Q: What does r²SCAN give for the hexagonal CaHf<sub>3</sub>N<sub>4</sub>(10-12) surface [P6<sub>3</sub>/mmc, No. 194]?
A: The E<sub>surf</sub> is 1.8 J m-2.

Q: What does r²SCAN give for the (130) surface of CrB-type VB [Cmcm]?
A: The E<sub>surf</sub> is 4.1 J m-2.

Q: What does r²SCAN+rVV10 give for the orthorhombic ZnAlPS(010) surface [Pmm2, No. 25]?
A: The E<sub>surf</sub> is 1.1 J m-2.

Q: What does r²SCAN+rVV10 give for the (041) surface of KBa2O [Cmme]?
A: The E<sub>surf</sub> is 0.2 J m-2.

Q: What does r²SCAN give for the monoclinic LaTaN<sub>3</sub>(110) surface [C2/m, No. 12]?
A: The E<sub>surf</sub> is 1.3 J m-2.

Q: What does r²SCAN+rVV10 give for the orthorhombic Cs<sub>2</sub>TeO<sub>4</sub>(001) surface [Pnma, No. 62]?
A: The E<sub>surf</sub> is 0.3 J m-2.

Q: What does r²SCAN give for the orthorhombic Cu<sub>2</sub>CdGeTe<sub>2</sub>S<sub>2</sub>(230) surface [Pmn2<sub>1</sub>, No. 31] (remark: perhaps lowered by a distortion)?
A: The E<sub>surf</sub> is 0.3 J m-2.

Task: estimate the r²SCAN result for the rhombohedral Zr<sub>2</sub>RhAl<sub>3</sub>(10-14) surface [R-3m, No. 166].
Answer: E<sub>surf</sub> 2.0 J m-2

Q: What does r²SCAN give for the (103) surface of SrPd2Sb2 [P4/nmm]?
A: The E<sub>surf</sub> is 0.7 J m-2.

Q: What does r²SCAN give for the monoclinic Sc<sub>4</sub>Pd<sub>2</sub>In<sub>5</sub>(001) surface [P2/m, No. 10]?
A: The E<sub>surf</sub> is 1.1 J m-2.

Task: estimate the r²SCAN result for the (001) surface of In5Se8 [P-42m].
Answer: E<sub>surf</sub> 0.0 J m-2

Task: estimate the r²SCAN+rVV10 result for the tetragonal NaPb<sub>4</sub>S<sub>5</sub>(110) surface [I4/m, No. 87].
Answer: E<sub>surf</sub> 0.5 J m-2

Task: estimate the r²SCAN+rVV10 result for the tetragonal ordered Mg<sub>0.5</sub>Hg<sub>0.5</sub>SnAs<sub>2</sub>(114) surface [I-4, No. 82] (remark: perhaps lowered by a distortion).
Answer: E<sub>surf</sub> 0.7 J m-2

Task: estimate the r²SCAN result for the triclinic Na<sub>2</sub>Mg<sub>3</sub>Mo<sub>4</sub>O<sub>16</sub>(100) surface [P1, No. 1].
Answer: E<sub>surf</sub> 0.5 J m-2

Task: estimate the r²SCAN+rVV10 result for the rhombohedral GeSb<sub>3</sub>Se<sub>6</sub>(11-23) surface [R3, No. 146].
Answer: E<sub>surf</sub> 0.2 J m-2

Task: estimate the r²SCAN result for the hexagonal WRh<sub>3</sub>(0001) surface [P6<sub>3</sub>/mmc, No. 194].
Answer: E<sub>surf</sub> 2.6 J m-2